double perovskite ScSr2SbO6 (P21/c) by HSE06 -> theoretical energy gap 5.71 eV
Pd2CaI6 (C2/m) by r2SCAN+rVV10 -> lowest zone-center optical phonon frequency 38 1/cm, maximum zone-center phonon frequency with LO-TO splitting 209 1/cm